formula, space group, theory, result, experimental value
Pt5Zn6, Immm, DFT-r2SCAN, crystallographic density D_x 13.87 g/cc; decomposition energy (negative if stable) 28 meV per atom; cohesive energy (E_coh) 3.96 eV per atom; electronic density of states at the Fermi level N(E_F) 0.22 per eV per atom, -
K3V3O8, #164, r²SCAN+rVV10, crystallographic density D_x 3.33 g/cc; decomposition energy (negative if stable) -18 meV per atom; cohesive energy (E_coh) 5.47 eV per atom, -
Lu7YTa8O32, #5, r²SCANh, crystallographic density D_x 9.52 g/cc; decomposition energy (negative if stable) 0 meV per atom, -
YIn2Se4, #166, rev-vdW-DF2, crystallographic density D_x 5.09 g/cc; decomposition energy (negative if stable) 95 meV per atom; electronic density of states at the Fermi level N(E_F) 0.52 per eV per atom, -
LaOTeSe2, P4/nmm, r²SCAN+rVV10, crystallographic density D_x 6.20 g/cc; decomposition energy (negative if stable) -13 meV per atom; cohesive energy (E_coh) 4.76 eV per atom; electronic density of states at the Fermi level N(E_F) 0.14 per eV per atom, -
ErIrSi, #62, DFT-r2SCAN, crystallographic density D_x 12.30 g/cc; decomposition energy (negative if stable) -39 meV per atom; electronic density of states at the Fermi level N(E_F) 0.31 per eV per atom, -
CuMg2GaSe4, #121, DFT-r2SCAN, crystallographic density D_x 4.30 g/cc; decomposition energy (negative if stable) 30 meV per atom; cohesive energy (E_coh) 3.53 eV per atom, -
SrPbO2, #11, rev-vdW-DF2, crystallographic density D_x 6.92 g/cc; decomposition energy (negative if stable) 24 meV per atom, -
Ag2PbSe2, P-3m1, rev-vdW-DF2, crystallographic density D_x 7.86 g/cc; decomposition energy (negative if stable) 36 meV per atom, -
Ge15TaTe8Se8, #1, DFT-r2SCAN, crystallographic density D_x 5.88 g/cc; decomposition energy (negative if stable) 154 meV per atom; cohesive energy (E_coh) 3.32 eV per atom, -
BaAg2SnS4, I222, r²SCAN+rVV10, crystallographic density D_x 5.04 g/cc; decomposition energy (negative if stable) -31 meV per atom; cohesive energy (E_coh) 3.97 eV per atom, "density 4.994 g/cm³ (orthorhombic, directly measured density)"
YAuTe2, #156, r²SCAN+rVV10, crystallographic density D_x 7.39 g/cc; decomposition energy (negative if stable) 119 meV per atom; cohesive energy (E_coh) 4.25 eV per atom, -